Calculated properties

rev-vdW-DF2 run on α-titanium nitride iodide (Pmmn, orthorhombic) finished: net spin moment = 0.00 μ_B/atom
DFT-HSE06 run on ordered Hf0.5Zr0.5O2 (P-4m2, tetragonal) finished: net spin moment = 0.00 μ_B/atom
r2SCAN+rVV10 run on Pt2Na3RbC4 (P2_1/m, monoclinic) finished: net spin moment = 0.00 μ_B/atom
r2SCAN+U run on Mn2TeO6 (P21/c) finished: net spin moment = 0.89 μ_B/atom
DFT-r2SCAN run on Mn3CrO8 (P1) (remark: the magnetic order is undecided) finished: net spin moment = 0.00 μ_B/atom
r2SCAN+rVV10 run on EuBi(BO3)2 (R-3) (remark: the magnetic order is undecided) finished: net spin moment = 0.60 μ_B/atom
DFT-PBE run on Mo4W3Ta5N4 (P4mm, tetragonal) finished: net spin moment = 0.00 μ_B/atom
DFT-r2SCAN run on PdBa4H2F6 (I4/mmm, tetragonal) finished: net spin moment = 0.00 μ_B/atom
DFT-r2SCAN run on PtIrNiFe2 (Cm, monoclinic) finished: net spin moment = 1.58 μ_B/atom
DFT-r2SCAN run on IrRh2Sb3Te3 (P2_1, monoclinic) finished: net spin moment = 0.00 μ_B/atom
r2SCAN+rVV10 run on VMn2NiO6 (P1, triclinic) finished: net spin moment = 0.50 μ_B/atom
r2SCAN+U run on FeAgNa2F6 (Fm-3m, cubic) finished: net spin moment = 0.00 μ_B/atom
DFT-PBE run on CdCN2 (R-3m) finished: net spin moment = 0.00 μ_B/atom
r2SCAN+rVV10 run on PbKCl3 (Pnma, orthorhombic) finished: net spin moment = 0.00 μ_B/atom
r2SCAN+rVV10 run on Mn2CsAsPo (C2/m, monoclinic) finished: net spin moment = 0.00 μ_B/atom
DFT-PBE run on FeCu4S10 (C2/m, monoclinic) finished: net spin moment = 0.00 μ_B/atom
DFT-r2SCAN run on L12 Ir3Ti finished: net spin moment = 0.00 μ_B/atom
r2SCAN+rVV10 run on K3Au3PbPo (R3m) finished: net spin moment = 0.00 μ_B/atom
DFT-r2SCAN run on Ru2O5 (C2/c, monoclinic) finished: net spin moment = 0.00 μ_B/atom
DFT-r2SCAN run on tetradymite-type Hf2PTe2 (R-3m, rhombohedral) finished: net spin moment = 0.00 μ_B/atom
DFT-r2SCAN run on ZnMnGe (P-62m, hexagonal) (remark: the magnetic order is undecided) finished: net spin moment = 0.49 μ_B/atom
DFT-r2SCAN run on Co7Ti (Fm-3m, cubic) finished: net spin moment = 1.32 μ_B/atom
DFT-PBE run on Rb2GeSe3 (C2/m, monoclinic) finished: net spin moment = 0.00 μ_B/atom
r2SCAN+rVV10 run on WOCl4 (tungsten(VI) oxytetrachloride) (I4, tetragonal) finished: net spin moment = 0.00 μ_B/atom
DFT-r2SCAN run on FeCoSr3O7 (I4mm, tetragonal) (remark: the magnetic order is undecided) finished: net spin moment = 0.48 μ_B/atom
DFT-r2SCAN run on Ga2Y (I4_1/amd, tetragonal) finished: net spin moment = 0.00 μ_B/atom
r2SCAN+U+rVV10 run on Na2TiCl4 (Pbam) finished: net spin moment = 0.00 μ_B/atom
DFT-r2SCAN run on LiIrTe4 (P21/c) finished: net spin moment = 0.00 μ_B/atom
r2SCAN+rVV10 run on Bi2Au3K2Cs (C2/m, monoclinic) finished: net spin moment = 0.00 μ_B/atom
DFT-r2SCAN run on NaHClF (Ima2, orthorhombic) finished: net spin moment = 0.00 μ_B/atom
DFT-r2SCAN run on UMgRa2O6 (Fm-3m, cubic) finished: net spin moment = 0.00 μ_B/atom
DFT-PBE run on SnBa2 (Pnma, orthorhombic) finished: net spin moment = 0.00 μ_B/atom